First-principles data

r2SCAN+rVV10 on rev-vdW-DF2 geometries run on unmodified cobalt (0001), ordered monolayer of the phosphonic acid C11H25O3P (R-PO(OH)2 → RPO3H* + ½ H2, R = undecyl), 1-molecule cell, 3.81 molecules/nm² (remark: this kind of calculation missed its lab check; such changes were mostly too negative) finished: work function shift relative to the uncoated surface = -1.59 eV